Crystal & Symmetry & Case & Method & Remark & Result \\
\hline
Al2B4N5P & P3m1 & - & rev-vdW-DF2 & doubtful: the gap is so narrow that the bands may be inverted & hole mass (harmonic mean over directions) 2.212 m_e \\
zircon-type scandium phosphate & I41/amd, tetragonal & - & PBEsol & doubtful & hole mass (harmonic mean over directions) 2.432 m_e \\
S2Se2SnZr & P3m1, trigonal & +2% [1-100] uniaxial strain & PBE+D3(BJ) & - & hole mass (harmonic mean over directions) 0.536 m_e; energy relative to the unstrained cell 3.117 meV/atom; uniaxial stress, positive in tension 2.138 GPa \\
Sr3HfZrO7 & I4mm & - & PBE & - & hole mass (harmonic mean over directions) 1.370 m_e \\
SnSi4Ge5 & I-4 & +1% uniaxial strain along [001], other dimensions held & optB86b-vdW & - & hole mass (harmonic mean over directions) 0.118 m_e \\
SiO2 & C2/c & -1.6% uniaxial strain along [001] & PBEsol & doubtful & hole mass (harmonic mean over directions) 2.711 m_e \\
AuBiCl4 & Cmmm, orthorhombic & - & rev-vdW-DF2 & doubtful & hole mass (harmonic mean over directions) 1.278 m_e \\
CdO2Sn & P4/nmm, tetragonal & at 3 gigapascals & rev-vdW-DF2 & - & hole mass (harmonic mean over directions) 0.758 m_e \\